Computed values

Hf3ZrO8 (Pmm2); GGA-PBE; lattice parameter a 3.598 angstrom; b 7.193 angstrom; unit-cell edge length c 5.241 angstrom
MgF2 (Pa-3), O substituting for F, 1 in 16; GGA-PBEsol; lattice parameter a 4.950 angstrom; average bond length at the dopant site (3 nearest neighbors) 2.041 angstrom; per-atom volume change ΔV/V_0 0.587 %